compound; symmetry; system; theory; remark; result
CsTmZnSe3; Cmcm; Ba on Cs's site; r²SCAN+rVV10 with HSE06 band edges; 4f levels left out; "transition level above valence band (+1/-1) 2.73 eV; transition level below conduction band (+1/-1) 0.33 eV"
Na2Pd(NO3)4; P21/c; (010) surface, ending in half a plane of O over N, 2 O, half a plane of O, O, N, Na, O, Pd, O, Na, N, O, 2 O, 2 O, N, N, 2 O, 2 O and O; r²SCAN; -; "filled surface states above valence top 0.39 eV; tensile surface stress averaged over directions 0.1 N/m"
zinkosite (zinc sulfate); -; native zinc interstitial; HSE06; "further charges may be stable; By its imaginary polar vibration the perfect crystal would distort at 0 K, and these numbers are for the undistorted form"; "transition level above valence band (+2/0) 5.05 eV; transition level below conduction band (+2/0) 1.18 eV"
BaSc₂Si₃O₁₀; P2₁/m, monoclinic; hydrogen at an interstitial site, at the chemical potential limit most favorable to the defect; r²SCAN with HSE06 band edges; -; "formation energy with Fermi level at valence band top (charge +1) -1.98 eV; formation energy with Fermi level at valence band top (charge -1) 6.51 eV"
NdCuW₂O₈ (-111); P-1, triclinic; top layer O, then O, from the bulk band edges; r²SCAN; 4f levels left out; electron affinity 4.36 eV
η-Mn3N2; I4/mmm; (112) surface, ending in MnN over Mn; r²SCAN; -; moment within spheres of topmost atoms (Mn) 3.75 μB
MgCd2ZnSe4; I-4; F on Se's site; r²SCAN+rVV10 with HSE06 band edges; -; "zero phonon line (hole capture at charge -1) 1.51 eV; relaxation energy (hole capture at charge -1) 0.53 eV; mean phonon energy (hole capture at charge -1) 19 meV; lower bound on the Huang Rhys factor (hole capture at charge -1) 28.6; classical barrier to nonradiative capture (hole capture at charge -1) 0.45 eV; emission peak if radiative (hole capture at charge -1) 0.98 eV"
monoclinic hafnium oxide; P2₁/c, monoclinic; fluorine-for-oxygen substitution adjacent to an indium-for-hafnium substitution; HSE06; -; "binding energy (positive if they attract) (Fermi level at mid-gap) 0.55 eV; binding energy (positive if they attract) (Fermi level at the conduction band's bottom) 1.24 eV; binding energy (positive if they attract) (between neutral defects) 5.50 eV"
ZrNiAl (10-10); P-62m, hexagonal; top layer Zr, then Ni; r²SCAN; -; surface energy 2.30 J/m²
Co8RuS8; Fm-3m; (110) surface, ending in half a plane of Co4S4 over Co4RuS4 and Co4S4; r²SCAN; -; moment within spheres of topmost atoms (Co) 1.78 μB
HgZn2Te3; Cc; Te on Hg's site, in the growth that favours it most; r²SCAN+rVV10 with HSE06 band edges; -; formation energy with Fermi level in mid gap 1.79 eV
Mg2Mo3O8; P63mc; N on O's site, site 2a at 0 0 0.05; r²SCAN with HSE06 band edges; -; "unpaired electrons (charge +1) 0.00; unpaired electrons (charge 0) 1; unpaired electrons (charge -1) 0.00"
Ti₂Mn₂CoIrSi₂ (101); P-4m2, tetragonal; top layer 2 Ti, then CoIr, from the bulk band edges; HSE06; -; ionization potential 3.69 eV
Fe₂AlO₄; I-4m2, tetragonal; -; r²SCAN+U; -; net magnetic moment 0.00 μB per atom
La₄Ge₃ (110); I-43d, cubic; top layer half a plane of Ge, then LaGe; r²SCAN; -; "mean surface energy 1.08 J/m²; mean tensile surface stress averaged over directions 0.0 N/m"
Sm₃Ir (001); Pnma, orthorhombic; top layer Ir, then Sm; r²SCAN; -; work function 3.20 eV